Cs2PdSe4 (C2/m); r²SCAN+rVV10; heat of formation -0.82 eV/atom
monoclinic ZrBrCl (P21/m); HSEsol; heat of formation -1.67 eV/atom